Computed values

compound & case & functional & remark & result \\
\hline
reaction NH3* + O* → NH2* + OH* on Ir(111) precovered with 9.7 O per nm² & in-plane cell area 1.03 nm² & r2SCAN+rVV10//rev-vdW-DF2 & the same calculation in rev-vdW-DF2 missed its lab check on clean surfaces' barriers; the layer rearranges into a higher form than its reference, and a lower one may exist; the search may have missed a lower arrangement of the layer & ΔE‡ from the separately adsorbed reactants 0.92 eV; ETS − E(separately adsorbed products) 0.20 eV; ΔEa,app (covered − clean), with gas-phase reference states 0.94 eV \\
reaction RhF6* + Si* → RhF5* + SiF* on Rh(111) precovered with 9.9 Si per nm² & in-plane cell area 1.01 nm² & optB88-vdW//rev-vdW-DF2 & the same calculation in rev-vdW-DF2 missed its lab check on clean surfaces' barriers; an adsorbed state may be short-lived; it may split as it lands; the surface itself rearranges; only an estimate, as no saddle converged & ΔE‡ from the separately adsorbed reactants 0.63 eV \\